DFT results

r2SCAN meta-GGA gives Ni2 Pd1 Se4 (space group Fd-3m, cubic) a Ni 3d orbital occupancy per atom of 8.6, a mean energy of the filled nickel 3d states measured from the Fermi level of -2.76 eV, a Pd 4d orbital occupancy per atom of 9.1, a mean energy of the filled palladium 4d states measured from the Fermi level of -3.09 eV, a Se 4p orbital occupancy per atom of 4.4 and a mean energy of the filled selenium 4p states measured from the Fermi level of -4.15 eV.
r2SCAN+rVV10 shifted to the HSE06 gap gives Cd1 Ce2 Rb2 Se6 (space group C2/m, monoclinic) an index of refraction at 589 nm for light polarized perpendicular to the ab-plane of 2.57, a nb(589 nm) of 3.77 and a refractive index at 589 nm for light polarized along a of 3.86.
r2SCAN meta-GGA predicts that Ag1 Hf2 In3 (space group P4/mmm, tetragonal) has an In 5p orbital occupancy per atom of 2.3 and a mean energy of the filled indium 5p states measured from the Fermi level of -3.42 eV.
r2SCAN meta-GGA gives SrPdCuGa (space group R3m) a reflectance at 450 nm of 47 %, a reflectance at 550 nm of 55 %, a reflectance at 633 nm of 69 % and a reflectance at 650 nm of 70 %.
r2SCAN meta-GGA predicts that YbMgH4 (space group Cmc21) has an average Bader volume of Yb of 16.3 Å³, an average Bader volume of Mg of 5.7 Å³ and an average Bader volume of H of 10.5 Å³.
r2SCAN meta-GGA predicts that B6 Pr2 Re3 (space group C2/c, monoclinic) has a modulus of rigidity of 126 GPa, an elastic modulus of 319 GPa, a transverse contraction ratio of 0.26, a density ρ of 10.9 g/cm³, a bulk modulus (K) of 222 GPa and a universal anisotropy index A^U of 0.12.
HSE06 hybrid DFT gives Gd1 Ge1 K1 S4 (space group P2_1, monoclinic) a calculated energy gap of 3.4 eV.
r2SCAN meta-GGA gives YNi9Si3 (space group C2/m) an incompressibility of 196 GPa.
r2SCAN meta-GGA gives Ce6 P17 Pd6 (space group I-43m, cubic) a Ce 5d orbital occupancy per atom of 2.0, a mean energy of the filled cerium 5d states measured from the Fermi level of -3.41 eV, a Ce 4f orbital occupancy per atom of 1.2, a mean energy of the filled cerium 4f states measured from the Fermi level of -0.62 eV, a Pd 4d orbital occupancy per atom of 9.1 and a mean energy of the filled palladium 4d states measured from the Fermi level of -4.24 eV.
r2SCAN meta-GGA predicts that Au1 N2 Zr4 (space group Cmcm, orthorhombic) has a hyperbolic bandwidth of 0.00 eV and an interband ε2 averaged over 800–2500 nm of 36.
r2SCAN meta-GGA gives Cu1 Nb1 Pd2 (space group I4/mmm, tetragonal) a reflectance at 450 nm of 53 %, a reflectance at 550 nm of 54 %, a reflectance at 633 nm of 54 % and a reflectance at 650 nm of 54 %.
r2SCAN+U predicts that BaMnO(BO3) (space group Pnma) has a Ba 5p orbital occupancy per atom of 5.9, an occupied Ba 5p band center relative to the valence band maximum of -11.37 eV, a Mn 3d orbital occupancy per atom of 4.9, an occupied Mn 3d band center relative to the valence band maximum of -3.58 eV, a B 2p orbital occupancy per atom of 1.1 and an occupied B 2p band center relative to the valence band maximum of -5.10 eV.